## ordered Rb₀.₄K₀.₆Cl (C2/m)
WC results
calculated bandgap: 5.18 eV

## AsB₆N₅ (R32), 4.5 GPa
GLLB-SC results
calculated bandgap: 2.81 eV

## ordered BiBr₁.₅I₁.₅, 2D sheet, uniaxially strained in-plane by +1.2%, normal to a shortest lattice vector
r2SCAN results
calculated bandgap: 3.02 eV

## Ga3AlN4 (Pm), at 16 GPa
HSE06@PBE results
calculated bandgap: 4.33 eV
lab value: Al0.25Ga0.75N (alloy): optical gap = 4.2 eV (film, nanostructure, 10 K, approximate absorption edge, waveguide layer in GaN quantum dot heterostructure, photoluminescence excitation)